First-principles data

| Crystal | Space group | System | Theory | Remark | Lowest optical phonon at the zone centre (negative if imaginary) [cm⁻¹] |
|---|---|---|---|---|---|
| Fe3Co2Ni | P4/mmm | - | MEAM (force field) | - | 149.2 |
| ordered In0.75Ga0.25Se0.75S0.25 | P3m1 | -1.5% biaxial strain parallel to (0001) | PET-MAD-S 1.6+D3(BJ) (machine-learned potential) | - | 19.11 |
| Cd5Se4Te | I-4m2 | - | revPBE+D3(BJ) | - | 20.42 |
| ordered Ta0.5Nb0.5N | Imm2 | - | PET-MAD-S 1.6+D3(BJ) (machine-learned potential) | - | 189.8 |
| CoNiAl2 | P4/mmm | at 1.5 GPa | PET-OMAD-S (machine-learned potential) | - | 184.4 |
| CaBGeC | P4/nmm | - | MACE-MPA-0 (machine-learned potential) | - | -63.75 |
| cubic PbHfO3 | Pm-3m | - | DFT (PBE) | doubtful | -110.1 |
| tetragonal InTe | I4/mcm | -1.5% uniaxial strain along [110] | DFT (PBE) | doubtful | -82.58 |
| WS2 | P63/mmc | +1.2% biaxial strain in the (0001) plane | PBE+D3(BJ) | - | 28.60 |
| ordered GeS0.5Se0.5 | Pmn2_1 | at 3 GPa | rVV10 | - | 40.56 |
| LiFeC2O6 | R32 | - | PET-OMat-S (machine-learned potential) | - | 64.33 |
| BaCaNI | Pmm2 | - | PET-OMAD-S (machine-learned potential) | - | 27.81 |
| cubic GaSb | - | uniaxially strained by -3% along [111] | DFT-LDA | - | 229.9 |
| trigonal Te | P3121 | +1% uniaxial strain along [1-100] | SevenNet-l3i5+D3(BJ) (machine-learned potential) | - | 55.89 |
| In3Ga2N4As | Imm2 | - | PET-OMat-S (machine-learned potential) | - | 16.10 |
| TlNbO3 | Pbcm | - | SevenNet-l3i5 (machine-learned potential) | - | -35.55 |
| C15 ScAl2 | - | - | PET-OMAD-S (machine-learned potential) | - | 123.4 |
| In2AlSbAs2 | Imm2 | - | WC | - | 51.26 |
| GaMgInO4 | R3m | - | SevenNet-0 (machine-learned potential) | - | 92.00 |
| PtS | P4_2/mmc | +1.5% biaxial strain parallel to (100) | GFN1-xTB (tight binding) | - | 74.28 |
| AgCoO2 | R-3m | uniaxially strained by +1.5% along [0001] | PBE+U | - | 90.34 |
| SnCdS2 | Cm | - | PBE+D3(BJ) | - | 34.77 |
| ordered AlSe0.75S0.25 | P-6m2 | - | PET-MAD-S 1.6+D3(BJ) (machine-learned potential) | - | 14.92 |
| wurtzite Si0.5Ge0.5 | P6_3mc | uniaxially strained by -3.6% along [0001] | DFT (PBEsol) | - | 46.36 |